Within DFT (PBEsol), ordered Ga0.75Al0.25N (space group P3m1, no. 156) (+1.6% [0001] uniaxial strain) is found to have a mean transverse normal strain of -0.293 %.